According to DFT (PBEsol), the band of the Hf-O stretch of OH bonded to Hf (mixed with the motion of the slab's own bonds; the highest in wavenumber of 3 such; one mode per cell) at the reacting site before the step Hf-O-H* + TiCl4 → Hf-O-TiCl3* + HCl (earlier: HfCl4 binds at O-H and loses Cl as HCl, then H2O replaces the grafted group's Cl with OH, releasing HCl (three times)) on hydroxylated (101) face of α-cristobalite SiO2 with 4.9 OH nm⁻² present as single silanols (1.6 nm² per periodic cell) has a mean length of the stretching bonds of 1.915 Å.